First-principles data

InAlP (In fraction 0.75)/In0.625Al0.1875Ga0.1875As0.1875P0.8125 heterojunction, (001) orientation, at the in-plane lattice constant of In0.75Al0.25P | HSE06 + SOC | CBO (In0.625Al0.1875Ga0.1875As0.1875P0.8125 − In0.75Al0.25P): -0.110 eV | VBO (In0.75Al0.25P − In0.625Al0.1875Ga0.1875As0.1875P0.8125): -0.150 eV | theoretical band gap of In0.75Al0.25P: 1.963 eV | theoretical band gap of In0.625Al0.1875Ga0.1875As0.1875P0.8125: 1.702 eV
Al0.6875Ga0.3125As0.375P0.625/Al0.25Ga0.75As0.5625P0.4375 heterojunction, (001) orientation, at the in-plane lattice constant of AlP | HSE06 + SOC | CBO (Al0.25Ga0.75As0.5625P0.4375 − Al0.6875Ga0.3125As0.375P0.625): 0.264 eV | VBO (Al0.6875Ga0.3125As0.375P0.625 − Al0.25Ga0.75As0.5625P0.4375): -0.367 eV | theoretical band gap of Al0.6875Ga0.3125As0.375P0.625: 1.945 eV | theoretical band gap of Al0.25Ga0.75As0.5625P0.4375: 1.843 eV